Simulation summary

Formula & Space group & Theory & Remark & Formation energy [eV/atom] \\
\hline
Ta4AuC2As & P-6m2 & RPA@r2SCAN & - & -0.58 \\
monoclinic HfSnPt$_2$Te$_8$ & #10 & PET-MAD-S 1.6 (machine-learned potential) & doubtful: it includes the strain energy of another functional's geometry & -0.44 \\
trigonal ordered SnReS$_{0.5}$Te$_{3.5}$ & #156 & rVV10 & - & 0.12 \\
BaAg2CuF8 & I-4 & r2SCAN & - & -2.11 \\